Simulation summary

Formula; Case; Theory; Remark; Result
alpha-quartz SiO2(0001) bearing 9.7 geminal silanol groups per square nanometer; "C atom (in C3H10N, which has no bond to the surface; bonded to 3 H and C) of reacted HNEtMe (turned into C3H10N (with H from the slab, with no bond to the surface)), areal coverage of 0.70 per square nanometer"; r2SCAN ΔSCF on r2SCAN+rVV10 geometries; "its lab check passed, but had no case like this; other products may be lower"; core-level C 1s binding energy (from the vacuum level of the adsorbate-free surface, calibrated to one measured line) 291.11 eV
an O vacancy with added H near the interface of amorphous HfO2 on amorphous In3GaZn2O8; 0.1 Å into the amorphous HfO2 from interface 1; DFT (r2SCAN); "one site in one model; a lower structure may be missing; the passivant doesn't stay bonded at the defect; binding against interstitial H probably comes from the glass's unlike sites, not an attraction; includes a wider rearrangement of the stack; not checked against measurements"; binding energy (positive if bound) relative to interstitial H 5.6 Å into the amorphous HfO2 (Fermi level at mid-gap of amorphous In3GaZn2O8) 0.85 eV
monoclinic HfO2(001) after amination, with bridge-bonded NH2 at 3.8 nm⁻² and bridge-bonded OH at 3.8 nm⁻²; "surface Hf atom (bonded to 5 O and N, and to Br of the adsorbate; 1.2 Å below the adsorbate-free surface's top heavy atom) beside reacted HBr (split into Br (on Hf) and H (on O)), areal coverage of 0.95 per square nanometer"; PBEsol ΔSCF on r2SCAN+rVV10 geometries; "its lab check passed, but had no case like this; the surface is metastable, as it has a lower form; other products may be lower; less sure for a transition metal in a compound"; core-level Hf 4f7/2 binding-energy shift (relative to the substrate's own line) -0.19 eV
the gas-phase dissociation BF3(NH3) → BF3 + NH3; -; r2SCAN-D4//ωB97X-D3(BJ); not checked against measurements; bond dissociation energy at 0 K 0.87 eV